{"formula": "W in place of one Si atom 4.5 Å below the Si-terminated hexagonal MoSi2(10-11) surface", "xc": "BEEF-vdW on rescaled rev-vdW-DF2 geometries", "remark": "the same calculation in rev-vdW-DF2 missed its lab check on pure metals", "substitution energy (W taken from solid W, Si returned to solid Si) [eV]": 2.51}
{"formula": "one Ge atom filling a single Ni vacancy 4.0 Å beneath the Ni/Si-terminated (111) facet of NiSi", "case": "axes b < a < c", "xc": "rev-vdW-DF2", "remark": "this method missed its lab check on pure metals", "substitution energy (Ge taken from solid Ge, Ni returned to ferromagnetic solid Ni) [eV]": 2.95}
{"formula": "substitutional Ga atom in the top layer of Mo(111)", "xc": "r2SCAN+rVV10 on rescaled rev-vdW-DF2 geometries", "remark": "the same calculation in rev-vdW-DF2 missed its lab check on pure metals", "substitution energy (Ga taken from gaseous GaH3 minus 3/2 H2, Mo returned to solid Mo) [eV]": -3.05, "segregation energy (from the like site 5.2 Å deep, negative if this site is favored) [eV]": -1.79}
{"formula": "Cu-doped Ru(0001) (one substitutional dopant, site 2.1 Å below the surface)", "xc": "rev-vdW-DF2", "remark": "this method missed its lab check on pure metals", "substitution energy (Cu taken from solid Cu, Ru returned to solid Ru) [eV]": 0.94, "segregation energy (from the like site 4.2 Å deep, negative if this site is favored) [eV]": 0.11}
{"formula": "Si-terminated C54 TiSi2(111) slab with Rh substituted at one Si site 4.4 Å below the surface", "case": "axes a < b < c", "xc": "rev-vdW-DF2", "remark": "this method missed its lab check on pure metals; the clean surface is partly reconstructed", "substitution energy (Rh taken from solid Rh, Si returned to solid Si) [eV]": 0.52}
{"formula": "substitutional Sn atom in the top layer of Rh(100)", "xc": "r2SCAN+rVV10 on rescaled rev-vdW-DF2 geometries", "remark": "the same calculation in rev-vdW-DF2 missed its lab check on pure metals", "substitution energy (Sn taken from solid α-Sn, Rh returned to solid Rh) [eV]": -2.24, "segregation energy (from the like site 3.7 Å deep, negative if this site is favored) [eV]": -1.65}
{"formula": "one titanium atom incorporated on the silicon sublattice of CoSi2 at 3.8 Å below the Co/Si-terminated (110) face", "xc": "r2SCAN+rVV10 on rescaled rev-vdW-DF2 geometries", "remark": "the same calculation in rev-vdW-DF2 missed its lab check on pure metals", "substitution energy (Ti taken from solid Ti, Si returned to solid Si) [eV]": -0.16}